When the (312) surface of Ti6PtSb (Pm-3) is calculated with r2SCAN, the surface formation energy is 1.98 J/m². When the (112) surface of tetragonal SrHfO3 (I4/mcm) is calculated with r2SCAN, the surface formation energy is 1.51 J/m². We ran r2SCAN on the (101) surface of ScNi6Zn6 (Immm) (non-spin-polarized) and found that its surface formation energy is 1.65 J/m². We ran r2SCAN on the (112) surface of Fe5Ga2Si (I4/mmm) and found that its surface formation energy is 1.69 J/m². When the (10-13) surface of Ta2V3Si (P63/mmc) is calculated with PBEsol, the surface formation energy is 2.96 J/m². We ran r2SCAN on the (20-21) surface of Ta2GeC (P6_3/mmc) and found that its surface formation energy is 2.15 J/m². When the (01-12) surface of Bi2AsS (R-3m) is calculated with r²SCAN+rVV10, the surface formation energy is 0.32 J/m². When the (01-15) surface of BaSr2(PO4)2 (R-3m) is calculated with r2SCAN, the surface formation energy is 0.69 J/m². When the (11-22) surface of SrGa2 (P6/mmm) is calculated with r²SCAN+rVV10, the surface formation energy is 1.07 J/m². When the (110) surface of GaBF4 (I-42m) is calculated with r2SCAN, the surface formation energy is 0.02 J/m². We ran r2SCAN on the (11-20) surface of Hf2Te3 (R-3) and found that its surface formation energy is 0.59 J/m². We ran r2SCAN on the (101) surface of melilite-type Ba2MnSi2O7 and found that its surface formation energy is 0.85 J/m². When the (11-23) surface of Zn5Se4S (R3m) is calculated with r²SCAN+rVV10, the surface formation energy is 0.70 J/m². We ran r2SCAN on the (112) surface of Ca3MoO6 (P2_1/c) and found that its surface formation energy is 1.06 J/m². When the (100) surface of AgMg2InSe4 (Cm) is calculated with r²SCAN+rVV10 (remark: may be polar), the surface formation energy is 0.56 J/m². We ran r2SCAN on the (012) surface of CaMgF4 (P2_1/c) and found that its surface formation energy is 0.65 J/m². When the (001) surface of SmCu6In6 (Immm) is calculated with r2SCAN, the surface formation energy is 1.06 J/m². We ran r2SCAN on the (001) surface of Ba8Pt8Te8SO47 (P1) and found that its surface formation energy is 0.83 J/m². We ran r²SCAN+D4 on the (321) surface of HgAs2 (I4_122) and found that its surface formation energy is 0.45 J/m². We ran r²SCAN+rVV10 on the (10-13) surface of YRh2 (P6_3/mmc) and found that its surface formation energy is 2.12 J/m². When the (010) surface of Sc3Te (Cmcm) is calculated with PBEsol, the surface formation energy is 1.08 J/m². When the (100) surface of Ti3CBi (Pm-3m) is calculated with r²SCAN+rVV10, the surface formation energy is 1.39 J/m². We ran r²SCAN+rVV10 on the (110) surface of CdZn4Te4Se (Imm2) and found that its surface formation energy is 0.60 J/m². We ran r²SCAN+rVV10 on the (110) surface of AgCu2GeTe4 (I-42m) and found that its surface formation energy is 0.53 J/m².